PBEsol+D3(BJ) run on tetragonal Mg2ZnO3 [P4/nmm] (remark: doubtful: it includes the strain energy of another functional's geometry) finished: formation energy per atom = -2.49 eV per atom
r²SCAN run on HfPd3, thin (0001)-oriented layer, ca. 12 Å thick, outermost palladium exchanged for silver finished: DOS within ~0.2 eV of EF = 0.360 states/eV per atom